Q: What does Meep, on r2SCAN+rVV10 give for Ca3Au2Bi (P-3m1)?
A: The wire grid polarizer contrast ratio at 365 nm is 17.5 dB and the wire-grid polarizer transmittance at 365 nm is 62 %.

Q: What does Meep, on r2SCAN with the gap of HSE06 give for CuPdO2 (Pmna)?
A: The wire grid polarizer contrast ratio at 365 nm is 18.8 dB and the wire-grid polarizer transmittance at 365 nm is 71 %.

Task: estimate the Meep, on r2SCAN result for Mg8Ga (I4/mmm).
Answer: wire grid polarizer contrast ratio at 365 nm 22.3 dB and wire-grid polarizer transmittance at 365 nm 85 %

Task: estimate the Meep, on r2SCAN+U with the gap of HSE06 result for Ni4TiGeO8 (Cm).
Answer: wire grid polarizer contrast ratio at 365 nm 1.4 dB and wire-grid polarizer transmittance at 365 nm 93 %

Task: estimate the Meep, on r2SCAN result for Sc5Sn3 (P6_3/mcm).
Answer: wire grid polarizer contrast ratio at 365 nm 20.9 dB and wire-grid polarizer transmittance at 365 nm 66 %

Task: estimate the Meep, on r2SCAN result for MnFe2Sn3 (Cmmm).
Answer: wire grid polarizer contrast ratio at 365 nm 23.3 dB and wire-grid polarizer transmittance at 365 nm 65 %

Task: estimate the Meep, on r2SCAN result for NaAg2In5 (Immm).
Answer: wire grid polarizer contrast ratio at 365 nm 23.3 dB and wire-grid polarizer transmittance at 365 nm 73 %

Q: What does Meep, on r2SCAN give for Tm4NiIn (F-43m)?
A: The wire grid polarizer contrast ratio at 365 nm is 23.0 dB and the wire-grid polarizer transmittance at 365 nm is 66 %.

Task: estimate the Meep, on r2SCAN result for L12 Ni3Pt (Pm-3m).
Answer: wire grid polarizer contrast ratio at 365 nm 24.3 dB and wire-grid polarizer transmittance at 365 nm 70 %

Task: estimate the Meep, on r2SCAN result for SmZnSb2 (C2221).
Answer: wire grid polarizer contrast ratio at 365 nm 33.8 dB and wire-grid polarizer transmittance at 365 nm 65 %

Q: What does Meep, on r2SCAN give for Hf3Al4C6 (R-3m)?
A: The wire grid polarizer contrast ratio at 365 nm is 16.7 dB and the wire-grid polarizer transmittance at 365 nm is 71 %.

Q: What does Meep, on r2SCAN give for Hg3Pb4 (Cm)?
A: The wire grid polarizer contrast ratio at 365 nm is 25.4 dB and the wire-grid polarizer transmittance at 365 nm is 75 %.

Q: What does Meep, on r2SCAN give for Y4GeS3 (Cmmm)?
A: The wire grid polarizer contrast ratio at 365 nm is 14.5 dB and the wire-grid polarizer transmittance at 365 nm is 66 %.

Q: What does Meep, on r2SCAN+rVV10 give for CaNb6Sn6 (P6/mmm)?
A: The wire grid polarizer contrast ratio at 365 nm is 31.4 dB and the wire-grid polarizer transmittance at 365 nm is 65 %.

Task: estimate the Meep, on r2SCAN result for Zr2CuSb3 (P-4m2).
Answer: wire grid polarizer contrast ratio at 365 nm 40.5 dB and wire-grid polarizer transmittance at 365 nm 63 %

Q: What does Meep, on r2SCAN give for Y3Ir3Al (Cmcm)?
A: The wire grid polarizer contrast ratio at 365 nm is 29.0 dB and the wire-grid polarizer transmittance at 365 nm is 65 %.

Task: estimate the Meep, on r2SCAN result for Mg7Ga (P-6m2).
Answer: wire grid polarizer contrast ratio at 365 nm 22.8 dB and wire-grid polarizer transmittance at 365 nm 85 %

Q: What does Meep, on r2SCAN+U with the gap of HSE06 give for Au2V2O7 (C2/c)?
A: The wire grid polarizer contrast ratio at 365 nm is 3.9 dB and the wire-grid polarizer transmittance at 365 nm is 82 %.

Q: What does Meep, on r2SCAN give for cobalt monoboride (Pnma)?
A: The wire grid polarizer contrast ratio at 365 nm is 22.0 dB and the wire-grid polarizer transmittance at 365 nm is 66 %.

Q: What does Meep, on r2SCAN give for HfTi2N (C2/m)?
A: The wire grid polarizer contrast ratio at 365 nm is 25.9 dB and the wire-grid polarizer transmittance at 365 nm is 65 %.

Task: estimate the Meep, on r2SCAN result for YCuSi (P6_3/mmc).
Answer: wire grid polarizer contrast ratio at 365 nm 21.6 dB and wire-grid polarizer transmittance at 365 nm 67 %

Q: What does Meep, on r2SCAN give for Hf3AlN (Cmcm)?
A: The wire grid polarizer contrast ratio at 365 nm is 26.1 dB and the wire-grid polarizer transmittance at 365 nm is 65 %.

Q: What does Meep, on r2SCAN give for YFe2Ge2 (I4/mmm) (gap: HSE06, wavelength: 365, period: 100, width: 30, height: 150)?
A: The wire grid polarizer contrast ratio at 365 nm is 25.5 dB and the wire-grid polarizer transmittance at 365 nm is 65 %.

Q: What does Meep, on r2SCAN+rVV10 give for MgPt7 (Fm-3m)?
A: The wire grid polarizer contrast ratio at 365 nm is 23.3 dB and the wire-grid polarizer transmittance at 365 nm is 67 %.

Task: estimate the Meep, on r2SCAN result for Er5Ir2O12 (C2/m).
Answer: wire grid polarizer contrast ratio at 365 nm 3.5 dB and wire-grid polarizer transmittance at 365 nm 85 %

Task: estimate the Meep, on r2SCAN result for ScTa3N4 (Pm-3m).
Answer: wire grid polarizer contrast ratio at 365 nm 7.1 dB and wire-grid polarizer transmittance at 365 nm 49 %

Task: estimate the Meep, on r2SCAN result for Sc5N4 (I4/m).
Answer: wire grid polarizer contrast ratio at 365 nm 15.0 dB and wire-grid polarizer transmittance at 365 nm 73 %

Q: What does Meep, on r2SCAN+U with the gap of HSE06 give for Bi3V16O32 (P1)?
A: The wire grid polarizer contrast ratio at 365 nm is 6.3 dB and the wire-grid polarizer transmittance at 365 nm is 78 %.

Task: estimate the Meep, on r2SCAN with the gap of HSE06 result for orthorhombic perovskite barium plutonate.
Answer: wire grid polarizer contrast ratio at 365 nm 5.6 dB and wire-grid polarizer transmittance at 365 nm 83 %

Task: estimate the Meep, on r2SCAN result for Zr3Al4C6 (R-3m).
Answer: wire grid polarizer contrast ratio at 365 nm 18.2 dB and wire-grid polarizer transmittance at 365 nm 70 %

Q: What does Meep, on r2SCAN give for Sr2Pd4Sn3 (P-62m) (gap: HSE06, wavelength: 365, period: 100, width: 30, height: 150)?
A: The wire grid polarizer contrast ratio at 365 nm is 17.4 dB and the wire-grid polarizer transmittance at 365 nm is 63 %.

Task: estimate the Meep, on r2SCAN+rVV10 result for RbLa3Te4 (P6_3/mmc).
Answer: wire grid polarizer contrast ratio at 365 nm 11.7 dB and wire-grid polarizer transmittance at 365 nm 77 %